{"compound": "ordered In0.125Al0.875N", "space_group": "#8", "system": "B substitutional on In, an ordered alloy", "method": "DD-RSH-CAM", "nearest-neighbour distance dNN of B (neighbour: N), charge +2 [Å]": 1.50, "displacement of B from the lattice site in charge state +2 [Å]": 0.39, "nearest-neighbour distance dNN of B (neighbour: N), charge 0 [Å]": 1.66, "displacement of B from the lattice site in charge state 0 [Å]": 0.03}